Simulation summary

Compound & Space group & System & Theory & Result & experimental value \\
\hline
Ga$_{5}$InN$_{6}$ & P3m1 & - & DFT-LDA & electron effective mass 0.13 m_0 & - \\
tetragonal palladium monoxide & - & - & PBE0 & calculated band-gap energy 1.7 eV & band gap = 0.8 eV \\
HfZrRuN$_{3}$ & P-3m1 & in the HfZrNbN$_{3}$ lattice & LAK & calculated band-gap energy 0.0 eV & - \\
In$_{3}$GaSe$_{3}$S & - & 2D form & r²SCAN & minimum optical phonon frequency ω$_{min}$ at the Γ point (imaginary modes negative) 44.01 cm^-1 & - \\